Simulation summary

Crystal	Case	Theory	Remark	log10 of the net rate per site in s⁻¹ at 150 °C, ignoring competing reactions	log10 of the net rate per site in s⁻¹ at 250 °C, ignoring competing reactions	log10 of the net rate per site in s⁻¹ at 350 °C, ignoring competing reactions	log10 of the net rate per site in s⁻¹ at 450 °C, ignoring competing reactions
amorphous HfO2 with 6.7 OH/nm²	reaction C8H11O2Si* + H* → C6H6 + C2H6O2Si* at a full inhibitor layer of trimethoxy(phenyl)silane (bound by SiPh(OMe)3 + H* → SiC8H11O2* + CH4O; 2.5 per nm²), 1.19 nm² supercell	transition-state theory on optB88-vdW//r2SCAN+rVV10	r2SCAN+rVV10 missed its lab check on layers' densities and losses; one patch of a glass that a learned potential made; other bonds change too; the loss may only thin the layer; with estimated vibrations	-8.0	-4.0	-1.3	0.7
bare TiC(100)	reaction HfCp(NMe2)3 → Hf(C5H5)(NMe2)2* + NMe2* (HfCp(NMe2)3 = (cyclopentadienyl)tris(dimethylamido)hafnium), 1.21 nm² cell, gas at 10 Pa	transition-state theory on rev-vdW-DF2//r2SCAN+rVV10	this method missed its lab check on sticking probabilities; a higher saddle may lie on the way; crowded by its periodic images; the product can fall back, so it assumes a further step that takes 1 s; the saddle covers only part of the step; the saddle may be that of another motion	-1.1	-4.7	-7.1	-8.8